When the gas-phase reaction SiH3(NEt2) + H2O → SiH3(OH) + HNEt2 is calculated with PBE0-D3(BJ), the magnitude of the transition state's imaginary frequency is 1125 cm-1, the O-H distance in the transition state (breaking bond) is 1.245 Å, the Si-N distance in the transition state (breaking bond) is 1.866 Å, the N-H distance in the transition state (forming bond) is 1.244 Å and the Si-O distance in the transition state (forming bond) is 2.101 Å. When the gas-phase reaction SiH2(NHtBu)2 + NH3 → SiH(NH2)(NHtBu)2 + H2 is calculated with PBE0-D3(BJ), the magnitude of the transition state's imaginary frequency is 1329 cm-1, the N-H distance in the transition state (breaking bond) is 1.230 Å, the Si-H distance in the transition state (breaking bond) is 1.912 Å, the H-H distance in the transition state (forming bond) is 1.121 Å and the Si-N distance in the transition state (forming bond) is 1.866 Å. When the gas-phase reaction GaMe2(NHiPr) → GaHMe2 + HN=CMe2 is calculated with PBE0-D3(BJ), the magnitude of the transition state's imaginary frequency is 601 cm-1, the C-H distance in the transition state (breaking bond) is 1.705 Å, the Ga-N distance in the transition state (breaking bond) is 2.064 Å and the Ga-H distance in the transition state (forming bond) is 1.695 Å. We ran PBE0-D3(BJ) on the gas-phase reaction Si(nPr)Cl3 + NH3 → SiCl3(NH2) + C3H8 and found that its magnitude of the transition state's imaginary frequency is 1463 cm-1, its N-H distance in the transition state (breaking bond) is 1.257 Å, its Si-C distance in the transition state (breaking bond) is 2.238 Å, its C-H distance in the transition state (forming bond) is 1.422 Å and its Si-N distance in the transition state (forming bond) is 1.831 Å. When the gas-phase reaction RuCp2 + NH3 → RuCp(NH2) + CpH is calculated with PBE0-D3(BJ), the magnitude of the transition state's imaginary frequency is 932 cm-1, the N-H distance in the transition state (breaking bond) is 1.476 Å, the Ru-C distance in the transition state (breaking bond) is 2.962 Å, the C-H distance in the transition state (forming bond) is 1.250 Å and the Ru-N distance in the transition state (forming bond) is 2.067 Å. When the gas-phase reaction cyclo[C(CH3)CH2CH2CH2CH2CH] → cyclo[C(CH3)CHCH2CH2CHCH] + H2 is calculated with PBE0-D3(BJ), the magnitude of the transition state's imaginary frequency is 1049 cm-1, the shortest C-H distance in the transition state (breaking bond) is 1.621 Å, the longest C-H distance in the transition state (breaking bond) is 1.636 Å and the H-H distance in the transition state (forming bond) is 0.907 Å. We ran PBE0-D3(BJ) on the gas-phase reaction Mo(NtBu)2(NMe2)2 + H2 → Mo(NtBu)2H(NMe2) + HNMe2 and found that its magnitude of the transition state's imaginary frequency is 1164 cm-1, its H-H distance in the transition state (breaking bond) is 0.988 Å, its Mo-N distance in the transition state (breaking bond) is 2.152 Å, its N-H distance in the transition state (forming bond) is 1.345 Å and its Mo-H distance in the transition state (forming bond) is 2.135 Å. When the gas-phase reaction TaH(NMe2)4 → Ta(NMe2)3 + HNMe2 is calculated with PBE0-D3(BJ), the magnitude of the transition state's imaginary frequency is 856 cm-1, the Ta-H distance in the transition state (breaking bond) is 1.948 Å, the Ta-N distance in the transition state (breaking bond) is 2.160 Å and the N-H distance in the transition state (forming bond) is 1.219 Å. We ran PBE0-D3(BJ) on the gas-phase reaction Ga(OEt)3 → Ga(OH)(OEt)2 + C2H4 and found that its magnitude of the transition state's imaginary frequency is 1834 cm-1, its C-H distance in the transition state (breaking bond) is 1.425 Å, its O-C distance in the transition state (breaking bond) is 1.846 Å and its O-H distance in the transition state (forming bond) is 1.228 Å. When the gas-phase reaction HfCp(NMe2)3 + NH3 → Hf(NH2)(NMe2)3 + CpH is calculated with PBE0-D3(BJ), the magnitude of the transition state's imaginary frequency is 818 cm-1, the N-H distance in the transition state (breaking bond) is 1.493 Å, the Hf-C distance in the transition state (breaking bond) is 3.887 Å, the C-H distance in the transition state (forming bond) is 1.283 Å and the Hf-N distance in the transition state (forming bond) is 2.157 Å. We ran PBE0-D3(BJ) on the gas-phase reaction Cu(OMe) → CuH + HCHO and found that its magnitude of the transition state's imaginary frequency is 858 cm-1, its C-H distance in the transition state (breaking bond) is 1.548 Å, its Cu-O distance in the transition state (breaking bond) is 1.955 Å and its Cu-H distance in the transition state (forming bond) is 1.586 Å. When the gas-phase reaction Mo(NtBu)2(NMe2)2 + H2O → Mo(NtBu)2(NMe2)(OH) + HNMe2 is calculated with PBE0-D3(BJ), the magnitude of the transition state's imaginary frequency is 683 cm-1, the O-H distance in the transition state (breaking bond) is 1.137 Å, the Mo-N distance in the transition state (breaking bond) is 2.169 Å, the N-H distance in the transition state (forming bond) is 1.354 Å and the Mo-O distance in the transition state (forming bond) is 2.333 Å. We ran PBE0-D3(BJ) on the gas-phase reaction ZnH(OMe) → Zn + MeOH and found that its magnitude of the transition state's imaginary frequency is 1087 cm-1, its Zn-H distance in the transition state (breaking bond) is 1.612 Å, its Zn-O distance in the transition state (breaking bond) is 1.928 Å and its O-H distance in the transition state (forming bond) is 1.666 Å. We ran PBE0-D3(BJ) on the gas-phase reaction SnMe3(NHEt) → SnMe3(NH2) + C2H4 and found that its magnitude of the transition state's imaginary frequency is 1180 cm-1, its C-H distance in the transition state (breaking bond) is 1.688 Å, its N-C distance in the transition state (breaking bond) is 1.549 Å and its N-H distance in the transition state (forming bond) is 1.159 Å. We ran PBE0-D3(BJ) on the gas-phase reaction Si(CH3)3(N(C(CH3)(NCH(CH3)2))(CH(CH3)2)) → CH3CH(CH3)NC(CH3)NC(CH3)CH3 + SiH(CH3)3 and found that its magnitude of the transition state's imaginary frequency is 424 cm-1, its C-H distance in the transition state (breaking bond) is 1.469 Å, its Si-N distance in the transition state (breaking bond) is 3.419 Å and its Si-H distance in the transition state (forming bond) is 1.57 Å. We ran PBE0-D3(BJ) on the gas-phase reaction SiMe2(OMe)2 + H2O → SiMe2(OH)(OMe) + MeOH and found that its magnitude of the transition state's imaginary frequency is 521 cm-1, its O-H distance in the transition state (breaking bond) is 1.355 Å, its Si-O distance in the transition state (breaking bond) is 1.877 Å, its O-H distance in the transition state (forming bond) is 1.080 Å and its Si-O distance in the transition state (forming bond) is 1.930 Å. We ran PBE0-D3(BJ) on the gas-phase reaction AlH2Br → AlH + HBr and found that its magnitude of the transition state's imaginary frequency is 463 cm-1, its Al-H distance in the transition state (breaking bond) is 1.765 Å, its Al-Br distance in the transition state (breaking bond) is 2.819 Å and its Br-H distance in the transition state (forming bond) is 1.681 Å. We ran PBE0-D3(BJ) on the gas-phase reaction NiCl2 + NH3 → NiCl(NH2) + HCl and found that its magnitude of the transition state's imaginary frequency is 79 cm-1, its N-H distance in the transition state (breaking bond) is 1.850 Å, its Ni-Cl distance in the transition state (breaking bond) is 3.065 Å, its Cl-H distance in the transition state (forming bond) is 1.326 Å and its Ni-N distance in the transition state (forming bond) is 1.802 Å. When the gas-phase reaction SiH3OCH(CH3)2 → SiHOCH(CH3)2 + H2 is calculated with PBE0-D3(BJ), the magnitude of the transition state's imaginary frequency is 1217 cm-1, the shortest Si-H distance in the transition state (breaking bond) is 1.515 Å, the longest Si-H distance in the transition state (breaking bond) is 1.691 Å and the H-H distance in the transition state (forming bond) is 1.202 Å. When the gas-phase reaction Sn(OtBu)4 + H2O → Sn(OH)(OtBu)3 + tBuOH is calculated with PBE0-D3(BJ), the magnitude of the transition state's imaginary frequency is 865 cm-1, the O-H distance in the transition state (breaking bond) is 1.242 Å, the Sn-O distance in the transition state (breaking bond) is 2.113 Å, the O-H distance in the transition state (forming bond) is 1.174 Å and the Sn-O distance in the transition state (forming bond) is 2.183 Å. When the gas-phase reaction AlHMe2 + H2O → AlHMe(OH) + CH4 is calculated with PBE0-D3(BJ), the magnitude of the transition state's imaginary frequency is 1215 cm-1, the O-H distance in the transition state (breaking bond) is 1.185 Å, the Al-C distance in the transition state (breaking bond) is 2.127 Å, the C-H distance in the transition state (forming bond) is 1.485 Å and the Al-O distance in the transition state (forming bond) is 1.888 Å. When the gas-phase reaction Hf(MeCp)2Me(OMe) + HF → Hf(MeCp)MeF(OMe) + MeCpH is calculated with PBE0-D3(BJ), the magnitude of the transition state's imaginary frequency is 538 cm-1, the F-H distance in the transition state (breaking bond) is 1.127 Å, the Hf-C distance in the transition state (breaking bond) is 3.701 Å, the C-H distance in the transition state (forming bond) is 1.433 Å and the Hf-F distance in the transition state (forming bond) is 2.183 Å. When the gas-phase reaction Al(dmap)(CH3)2 → Al(CH3N(CH3)CHCH(CH3)O)(CH3) + CH4 (dmap: 1-dimethylamino-2-propoxide) is calculated with PBE0-D3(BJ), the magnitude of the transition state's imaginary frequency is 715 cm-1, the C-H distance in the transition state (breaking bond) is 1.78 Å, the Al-C distance in the transition state (breaking bond) is 2.248 Å and the C-H distance in the transition state (forming bond) is 1.263 Å. We ran PBE0-D3(BJ) on the gas-phase reaction ZnCl(NHiPr) → ZnCl(NH2) + propene and found that its magnitude of the transition state's imaginary frequency is 1074 cm-1, its C-H distance in the transition state (breaking bond) is 1.728 Å, its N-C distance in the transition state (breaking bond) is 1.565 Å and its N-H distance in the transition state (forming bond) is 1.143 Å.